Simulation summary

According to PBE, HfZr2SiO8 (C222) has an atomic volume of 12.9 Å^3/atom. At the GFN1-xTB (tight binding) level, Co3Ni2Si10 (C2/m) (+2% uniaxial strain along [010]) shows a total energy per atom referenced to zero strain of 2.023 meV/atom and a tension-positive uniaxial stress of 2.143 GPa. According to PBEsol, ordered W0.5Mo0.5Si2 (P2) ((010)-plane biaxial strain: +1.6%) has an atomic volume of 13.6 Å^3/atom. According to LDA, MgBe2P2 (P-3m1) has a lowest optical phonon frequency at Γ (imaginary shown as negative) of 162.5 1/cm, a relative permittivity ε_r (electronic contribution, averaged over directions) of 9.691, an isotropically averaged refractive index n(λ → ∞) of 3.113 and an optical birefringence (extraordinary minus ordinary) of 0.048. According to PBE, AgCuAl2 (P-6m2) ((0001)-plane biaxial strain: -1.5%) has an atomic volume of 15.2 Å^3/atom. According to optB88-vdW, a 2D slab of Ga6TeSe2S3 (uniaxial strain of -0.8% parallel to the shortest primitive vector) (remark: doubtful) has an E_vac − E_CBM of 4.04 eV. According to PBE, In3Ga3As4Sb2 (Cm) (remark: doubtful: it includes the strain energy of another functional's geometry) has an enthalpy of formation of -0.20 eV/atom. At the r²SCAN level, a 2D slab of SnBi2Se2Te2 (remark: doubtful) shows an E_vac − E_CBM of 4.44 eV. At the LDA level, TlI-type SnS (remark: doubtful: the gap is so narrow that the bands may be inverted) shows a hole effective mass m_h* harmonically averaged over directions of 0.116 m0. When SnS (orthorhombic, Pnma) is measured, the hole mass is 0.95 m_e (density-of-states). At the HSE06@PBE level, B6N5P (Cm) ((001)-plane biaxial strain: +2.4%) shows a calculated direct gap E_g,dir of 3.156 eV. At the PBEsol level, a 2D slab of NbMoSe4 (in-plane ε_xx = ε_yy = +0.8%) shows a mean nearest-neighbor separation of 2.543 Å, a distance between the outermost atomic planes of 3.345 Å, a shortest Mo–neighbor distance in the first coordination shell of 2.535 Å and a longest Mo–X distance (X = first-shell neighbor) of 2.543 Å. At the r²SCAN level, Li5VNi4O10 (R-3m) shows a max. atomic spin moment m_s of 1.640 μ_B. According to PBE+U, VNi2AlO6 (R3) has a net magnetic moment μ of 0.40 μB/atom. According to WC, antiperovskite Fe3ZnC has a net magnetic moment μ of 0.81 μB/atom. At the MACE-MPA-0+D3(BJ) (machine-learned potential) level, Cs2ZnS2O6 (R-3m) shows a bulk modulus of 47 GPa. At the PBEsol level, tetragonal BaTiO3 (P4mm) ((100)-plane biaxial strain: +2.4%) shows a lowest optical phonon frequency at Γ (imaginary shown as negative) of -218.6 1/cm. According to PBEsol, ordered In0.5Ga0.5P0.5Sb0.5 (Cm) (uniaxial strain ∥ [001]: -1.6%) has a cell length a of 14.03 Å, a b lattice parameter of 4.255 Å, a unit-cell edge length c of 11.82 Å, a theoretical density of 5.260 g/cm³, a mean nearest-neighbor separation of 2.478 Å and a shortest Sb–neighbor distance in the first coordination shell of 2.608 Å. At the LDA level, HfSi (P63/mmc) (at p = 6 GPa) (remark: doubtful: the k-mesh, or the interpolation on it, may be too coarse) shows an average DOS within approximately ±0.2 eV of the Fermi level of 0.362 states/eV per atom and a Fermi-surface average of v_F of 4.310 10⁵ m/s. At the EAM (force field) level, CoPd (P3m1) (+2.4% uniaxial strain along [0001], other dimensions held) shows a total energy per atom referenced to zero strain of 5.929 meV/atom and a tension-positive uniaxial stress of 5.874 GPa. At the PBEsol level, Ba2FeTaO6 (P4/mmm) (at p = 3 GPa) shows an average DOS within approximately ±0.2 eV of the Fermi level of 0.249 states/eV per atom, a spin polarization near E_F of -45.78 % and a max. atomic spin moment m_s of 3.198 μ_B. At the LDA level, ordered InSe0.25S0.75 (P-3m1) ((0001)-plane biaxial strain: +2%) (remark: doubtful: the gap is so narrow that the bands may be crossed or inverted) shows a calculated direct gap E_g,dir of 0.144 eV. At the r²SCAN level, MnFe3Ni12 (P4/mmm) shows a calculated band-gap energy of 0.00 eV. At the PBEsol level, ordered Hf0.75Zr0.25O2 (Pmm2) ((100)-plane biaxial strain: +2.25%) (remark: doubtful) shows a total energy per atom referenced to zero strain of 9.262 meV/atom. At the PBEsol+U level, ordered Sr0.5Ca0.5TiO3 (Cmmm) shows a calculated direct gap E_g,dir of 2.543 eV.